First-principles data

Task: estimate the hybrid DFT (HSE06) result for CsLaS2 in R-3m.
Answer: computed E_gap 3.32 eV

Task: estimate the hybrid DFT (HSE06) result for barium hafnium tungsten oxide (Ba2HfWO6) in Fm-3m, No. 225.
Answer: computed E_gap 0.00 eV

Q: What does r2SCAN+U give for cobalt ruthenium fluoride (CoRuF6) in P-1, No. 2?
A: The computed E_gap is 0.68 eV.

Q: What does hybrid DFT (HSE06) give for Cs3Au3As2 in R-3m?
A: The computed E_gap is 1.92 eV.

Q: What does DFT (r2SCAN) give for gadolinium copper oxide (Gd3CuO6) in P-1, No. 2?
A: The computed E_gap is 0.96 eV.

Task: estimate the DFT-PBE result for barium cobalt arsenide (BaCoAs) in P63/mmc, No. 194.
Answer: computed E_gap 0.00 eV

Task: estimate the hybrid DFT (HSE06) result for yttrium gold telluride (YAuTe2) in P-3m1, No. 164.
Answer: computed E_gap 0.52 eV

Task: estimate the hybrid DFT (HSE06) result for RbCuCl2F in I4/mcm, No. 140.
Answer: computed E_gap 3.42 eV

Task: estimate the DFT-PBEsol result for potassium lead oxide (K4PbO3) in P21, No. 4.
Answer: computed E_gap 2.38 eV

Task: estimate the r2SCAN+U result for cobalt oxide (CoO) in P63/mmc, No. 194.
Answer: computed E_gap 2.60 eV

Task: estimate the hybrid DFT (HSE06) result for bismuth aluminum selenide (BiAl4Se5) in P1, No. 1.
Answer: computed E_gap 1.70 eV

Q: What does DD-r2SCANH with spin-orbit coupling give for AgBi2SbO6 in R3, No. 146?
A: The computed E_gap is 3.68 eV.